{"compound": "Heusler MnRh2Sn", "method": "r2SCAN meta-GGA", "net spin moment [μB/atom]": 1.3, "measured": "saturation moment per atom 0.775 μB (Heusler, 5 K)"}
{"compound": "CrAlSe3", "space_group": "Cmc2_1", "method": "rVV10", "net spin moment [μB/atom]": 0.6}
{"compound": "UCdNAs", "space_group": "R-3m", "method": "HSE06 hybrid DFT", "net spin moment [μB/atom]": 0.3}
{"compound": "MnNbPt2", "space_group": "P4/mmm", "method": "r²SCAN+rVV10", "net spin moment [μB/atom]": 0.5}
{"compound": "Fe2CuAl3", "space_group": "P4/mmm", "system": "-0.75% uniaxial strain along [110]", "method": "DFT-LDA", "net spin moment [μB/atom]": 0.0}
{"compound": "MnIrPtAu", "space_group": "Pmmm", "system": "on the lattice of TiIrPtAu", "method": "r2SCAN meta-GGA", "net spin moment [μB/atom]": 1.1}
{"compound": "LaCo2Al", "space_group": "R-3m", "method": "HSE06 hybrid DFT", "net spin moment [μB/atom]": 0.9}
{"compound": "CoAl2Cu", "space_group": "P4/mmm", "method": "HSE06 hybrid DFT", "net spin moment [μB/atom]": 0.3}